| formula | symmetry | functional | result |
|---|---|---|---|
| ZrVO4F | C2/m | hybrid DFT (HSE06) | computed smallest valence-to-conduction band separation at the same k-point 4.36 eV; computed band gap including spin-orbit coupling 4.18 eV |
| NaTlPb2Cl8 | P2/m | hybrid DFT (HSE06) | computed smallest valence-to-conduction band separation at the same k-point 2.41 eV; computed band gap including spin-orbit coupling 2.27 eV; computed direct band gap with SOC 2.36 eV |